DFT results

GeZr2S3Se3 [P3m1], -0.75% biaxial strain in the (10-10) plane by r2SCAN+rVV10 -> lattice parameter c 17.84 Å, ρ 4.747 g/cm3, average nearest-neighbour interatomic distance 2.562 Å, distance from selenium to the closest atom in its first coordination shell 2.561 Å, longest center-to-vertex distance in the Se coordination polyhedron 2.682 Å, relative change in the (10-10) interplanar spacing 0.269 %